Simulation summary

According to r2SCAN, Sc6Pd5Sb (space group Cmmm, no. 65) has an absorptive part of the interband relative permittivity at 0.5 eV of 103, an absorptive part of the interband relative permittivity at 0.75 eV of 39, an absorptive part of the interband relative permittivity at 1 eV of 23, an absorptive part of the interband relative permittivity at 1.25 eV of 14, an absorptive part of the interband relative permittivity at 1.5 eV of 10 and an absorptive part of the interband relative permittivity at 2 eV of 8.0. According to r2SCAN, Sr3Ge5 (space group P-62m, no. 189) has a wavelength at the reflectance minimum of 740 nm and a dip reflectance of 38 %.